underdense amorphous InGaZnO4 of density 4.75 g/cm³, O atom (bonded to 2 In and 1 Ga; 3.33 Å from the defect) at interstitial H (charge -1; as a hydroxyl; nearest metals Zn at 2.5 Å, In at 2.8 Å, Ga at 2.9 Å, In at 2.9 Å and Ga at 3.5 Å) by HSE06 on r²SCAN geometries (remark: such values missed their lab check; a learned potential made the glass; it may ionize in a larger cell; metals trap two of the electrons, and in HSE06 such forms are almost never as stable as charge +1; includes a lasting rearrangement of the glass) => NQCC C_Q for ¹⁷O 5.35 MHz
pristine ruthenium (0001) substrate, Nb atom (bonded to 5 Cl, and to 3 Ru of the surface) of intact adsorbed NbCl5, coverage 0.99 per nm² by RPBE ΔSCF on r²SCAN+rVV10 geometries (remark: not checked against measurements; less sure for a transition metal in a compound) => niobium 3d5/2 core-electron binding energy shift (ΔCEBE) from Nb bonded to 5 Cl in gaseous NbCl5, after addition of the work function of the surface without adsorbate -5.17 eV
beta-Si3N4 (space group P63/m), P on Si's site, charge -1, Cs symmetry, atom: the defect's P, with 3 N as neighbours by r²SCAN (remark: further local modes may be missing) => Einstein frequency along the stiffest axis (all other atoms fixed) 529 cm⁻¹, single-atom vibrational frequency along the axis of intermediate stiffness with all other atoms frozen 443 cm⁻¹, single-atom vibrational frequency in the softest direction with all other atoms frozen 412 cm⁻¹
alpha-quartz SiO2 (space group P3221), Ga on Si's site, charge 0, spin 1/2, about C1 symmetry, nucleus: Ga with 4 O at 1.76 to 2.00 Å, part of the defect, 2.0 Å from the atom with the most spin by DD-PBE0 on HSE06 geometries (remark: HSE06, which gave the structure, may spread the hole too far) => e²qQ/h for ⁶⁹Ga 68.6 MHz, net unpaired spin inside the atomic Voronoi polyhedron -0.006 electrons
diamond (C), silicon at an interstitial site, charge -1, 1 unpaired electron, no free-carrier scattering by PBEsol (partly with r²SCAN force constants) + T-matrix and Boltzmann transport (remark: the same calculation in r2SCAN missed its lab check on dopants that give free carriers; leaves out scattering by the defect's spin or reorientation; from a small supercell, whose images affect the defect strongly) => lattice heat conductivity for 1 × 10¹⁷ defects per cubic centimetre at 300 K 2290 W/(m·K), phononic thermal conductivity at 300 K with 1 × 10¹⁸ defects per cubic centimeter 2110 W/(m·K), phonon thermal conductivity at 300 K and a defect density of 1 × 10¹⁹ cm⁻³ 1390 W/(m·K), kph (300 K, defect conc. 1e20 cm⁻³) 498 W/(m·K)
amorphous oxide with a metal composition of In:Ga:Zn = 1:1:2, O atom (bonded to 2 In and 2 Zn; 2.50 Å from the defect) at interstitial H (charge -1; as H on metal; nearest metals Zn at 1.7 Å, In at 1.9 Å, Zn at 2.3 Å, Zn at 2.9 Å and Ga at 3.1 Å) by r²SCAN (remark: such values missed their lab check; a learned potential made the glass; usually not the lowest form at this charge; includes a lasting rearrangement of the glass) => NQCC C_Q for ¹⁷O -2.08 MHz, quadrupole asymmetry parameter η 0.80
gas-phase reaction CoCp(CO)2 → CoCp(CO) + CO by a collision-limit estimate on PBE0-D3(BJ) (remark: not checked against measurements) => log₁₀ of the upper-bound high-pressure-limit rate coefficient in s⁻¹ at 200 °C 3.7, log₁₀ of the upper-bound high-pressure-limit rate coefficient in s⁻¹ at 300 °C 6.2, log₁₀ of the upper-bound high-pressure-limit rate coefficient in s⁻¹ at 400 °C 8.0
gaseous Al(C2H5)2(acac), 10 Pa in 100 Pa of N2, acac: acetylacetonate by unimolecular rate theory on ωB97M(2)//PBE0-D3(BJ) (remark: the same calculation in ωB97M-V missed its lab check on main-group rates) => log10 of the total rate of unimolecular breakdown in one step, in s⁻¹, at 100 °C -19.3, log10 of the total rate of unimolecular breakdown in one step, in s⁻¹, at 200 °C -12.4, log10 of the total rate of unimolecular breakdown in one step, in s⁻¹, at 300 °C -7.8, log10 of the total rate of unimolecular breakdown in one step, in s⁻¹, at 400 °C -4.1, onset temperature of one-step unimolecular decomposition, criterion k_tot = 0.01 s⁻¹ 465 °C
SiH3SiH2SiH2 adsorbed on the Si-terminated TaSi2(10-12) surface by optB88-vdW//rev-vdW-DF2 (remark: the same calculation in rev-vdW-DF2 missed its lab check; some starts fell apart, so it may be short-lived) => reaction energy of formation from gaseous SiH4 and gaseous H2 -1.34 eV
hexagonal LaRh3Si2 (space group #191) by RPBE (remark: not checked against measurements; the lattice has imaginary phonons at 295 K in one or more functionals) => G/A (ballistic) across (0001) 0.672 ×10¹⁵ S/m², G/A (ballistic) across (10-10) 0.233 ×10¹⁵ S/m², G/A (ballistic) across (11-20) 0.235 ×10¹⁵ S/m², G/A (ballistic) across (10-11) 0.568 ×10¹⁵ S/m², ballistic conductance per area, mean over all planes 0.420 ×10¹⁵ S/m²
wurtzite ZnO (space group #186), nitrogen at the oxygen position, charge +1, spin 1, about C1 symmetry by PBEsol on HSE06 geometries (remark: this charge is never the stable one) => summed spin population Σρ(N) 1.02 electrons, summed spin population Σρ(O) 0.66 electrons, summed spin population Σρ(Zn) 0.32 electrons
amorphous-phase In2O3, O atom (bonded to 3 In; 3.34 Å from the defect) at an O vacancy (charge +2; the missing O was bonded to 3 In; nearest metals In at 2.1 Å, In at 2.5 Å, In at 3.3 Å, In at 3.4 Å and In at 3.5 Å) by r²SCAN (remark: such values missed their lab check; a learned potential made the glass; includes a lasting rearrangement of the glass) => NQCC C_Q for ¹⁷O 4.18 MHz, quadrupole asymmetry parameter η 0.42